Simulation summary

Within PBE, PbSi2 [Cm] is found to have a mean density of states in a window of roughly ±0.4 eV centred on E$_{F}$ of 0.234 states/eV per atom.
FeAuTe$_{2}$ [Cm] was studied in PBEsol, where its mean density of states in a window of roughly ±0.4 eV centred on E$_{F}$ equals 0.911 states/eV per atom and its highest spin magnetic moment among all atomic sites equals 2.731 Bohr magnetons.
Within r2SCAN, Ni$_{4}$YB [P6/mmm] (+3.6% biaxial strain in the (10-10) plane, other dimensions held) is found to have a mean density of states in a window of roughly ±0.4 eV centred on E$_{F}$ of 0.616 states/eV per atom, a strain energy per atom of 36.28 meV per atom and an avg. in-plane stress (+ = tension) of 12.11 GPa.
Within PBE+D3(BJ), W$_{3}$NbS$_{8}$ [Pmm2] (remark: doubtful) is found to have a mean density of states in a window of roughly ±0.4 eV centred on E$_{F}$ of 0.230 states/eV per atom.
HgAg$_{5}$ [P3m1] was studied in PBE, where its mean density of states in a window of roughly ±0.4 eV centred on E$_{F}$ equals 0.272 states/eV per atom.
Within WC, PdPtFe$_{2}$ [P4/mmm] is found to have a mean density of states in a window of roughly ±0.4 eV centred on E$_{F}$ of 0.775 states/eV per atom, a spin polarization ratio near the Fermi energy of -49.65 % and a highest spin magnetic moment among all atomic sites of 2.994 Bohr magnetons.
Within LDA, MoTaCN [P3m1] is found to have a mean density of states in a window of roughly ±0.4 eV centred on E$_{F}$ of 0.301 states/eV per atom.
hP12-tungsten diboride (-1.6% biaxial strain in the (10-10) plane) was studied in PBE, where its mean density of states in a window of roughly ±0.4 eV centred on E$_{F}$ equals 0.266 states/eV per atom, its strain energy per atom equals 11.76 meV per atom and its avg. in-plane stress (+ = tension) equals -12.78 GPa.